Calculations on BaAg2MnS4 (barium silver manganese sulfide) (No. 23) with OFR2 yield a DOS near E_F (about ±0.2 eV) of 0.367 states/eV per atom, a spin polarization around the Fermi energy of 83.39 % and a highest spin magnetic moment among all atomic sites of 2.994 μB. Calculations on Al2In2NAs3 (No. 38) (sheared by +6.75% between the [100] and [001] axes) with DFT (r2SCAN) (remark: doubtful: the average over energy may be far from the value at the Fermi level itself, and can even change the other way) yield a DOS near E_F (about ±0.2 eV) of 0.106 states/eV per atom. With AM05, we obtain for Ge3Si4C3 (Cm) (+1% biaxial strain in the (100) plane) a DOS near E_F (about ±0.2 eV) of 0.096 states/eV per atom. Calculations on Zr2Au4Mg3 (P-3m1) with DFT (PBEsol) yield a DOS near E_F (about ±0.2 eV) of 0.490 states/eV per atom. With DFT (PBEsol), we obtain for the Mg-Ga-Sn compound Mg4GaSn5 (No. 123) (under uniaxial strain of +2% in the [110] direction) a DOS near E_F (about ±0.2 eV) of 0.428 states/eV per atom, a strain-induced change in total energy of 0.783 meV atom⁻¹ and a uniaxial stress σ (positive in tension) of 0.466 GPa. With DFT (r2SCAN), we obtain for the Ba-Cu-Ga compound BaCuGa3 (No. 107) ((001) biaxial strain, ε = +1.6%) a DOS near E_F (about ±0.2 eV) of 0.408 states/eV per atom, a strain-induced change in total energy of 2.786 meV atom⁻¹ and a half-trace of the in-plane stress tensor (compression negative) of 1.260 GPa. With TM, we obtain for Rh2YB2C (No. 139) (under 5 GPa) a DOS near E_F (about ±0.2 eV) of 0.329 states/eV per atom. With DFT (r2SCAN), we obtain for TaV2Ge2 (tantalum vanadium germanide) (No. 127) (under uniaxial strain of +2% in the [100] direction) a DOS near E_F (about ±0.2 eV) of 0.662 states/eV per atom, a strain-induced change in total energy of -1.985 meV atom⁻¹ and a uniaxial stress σ (positive in tension) of 0.925 GPa. With hybrid DFT (HSE06), we obtain for Ni3Sn (P63/mmc) (at 2 GPa) a DOS near E_F (about ±0.2 eV) of 0.305 states/eV per atom. With DFT (LDA), we obtain for the V-Zn compound V7Zn (No. 139) a DOS near E_F (about ±0.2 eV) of 1.380 states/eV per atom. With DFT (LDA), we obtain for Sn2Cd3Se2Te3 (Imm2) a DOS near E_F (about ±0.2 eV) of 0.185 states/eV per atom. Calculations on Mo2Ni2Si3Ge (No. 99) with WC yield a DOS near E_F (about ±0.2 eV) of 0.747 states/eV per atom. With DFT (PBEsol), we obtain for GdCuSi (gadolinium copper silicide) (No. 194) a DOS near E_F (about ±0.2 eV) of 0.349 states/eV per atom, a spin polarization around the Fermi energy of 53.55 % and a highest spin magnetic moment among all atomic sites of 6.816 μB. With DFT (r2SCAN), we obtain for VRh (P4/mmm) (at 6 GPa) a DOS near E_F (about ±0.2 eV) of 1.010 states/eV per atom and a Fermi velocity averaged over the Fermi surface of 4.665 10⁵ m/s. With DFT (PBEsol), we obtain for the Nb-Al compound Nb4Al3 (No. 139) ((001) biaxial strain, ε = -3%) a DOS near E_F (about ±0.2 eV) of 0.924 states/eV per atom, a strain-induced change in total energy of 25.89 meV atom⁻¹ and a half-trace of the in-plane stress tensor (compression negative) of -8.024 GPa. With DFT (r2SCAN), we obtain for ThCr2Si2-type BaRh2As2 (I4/mmm) (+1% uniaxial strain along [001]) a DOS near E_F (about ±0.2 eV) of 0.645 states/eV per atom, a strain-induced change in total energy of 0.312 meV atom⁻¹ and a uniaxial stress σ (positive in tension) of 0.701 GPa.